DFT-PBE run on rock-salt PbTe (Fm-3m), +2.25% biaxial strain in the (001) plane finished: E_strain = 10.92 meV/atom, mean in-plane stress σ_∥ (positive = tensile) = 2.135 GPa
MEAM (force field) run on hcp titanium, +1.5% biaxial strain in the (0001) plane finished: E_strain = 4.861 meV/atom, mean in-plane stress σ_∥ (positive = tensile) = 2.900 GPa